Task: estimate the r2SCAN+D3(BJ) result for Cl_S (site 3 of 3) in monoclinic Pt₂S₃Se₅Ti₂ (space group Pm) (with 16.7% chlorine).
Answer: electronic density of states near the Fermi level (within about 0.4 eV) 0.361 states/eV per atom

Q: What does TM give for Br_Te in trigonal Hf₆NiTe₂ (space group P31m) (on 1 of 6 sublattice sites)?
A: The electronic density of states near the Fermi level (within about 0.4 eV) is 0.688 states/eV per atom.

Task: estimate the rev-vdW-DF2 result for P_S (next to 1 Nb and 2 Ta) in orthorhombic Nb₂S₈TaW (space group Pmm2) (on 1 of 16 sublattice sites).
Answer: electronic density of states near the Fermi level (within about 0.4 eV) 0.550 states/eV per atom

Task: estimate the r2SCAN result for Sn_Ti in NiAs-type titanium monosulphide (on 1 of 18 sublattice sites).
Answer: electronic density of states near the Fermi level (within about 0.4 eV) 0.663 states/eV per atom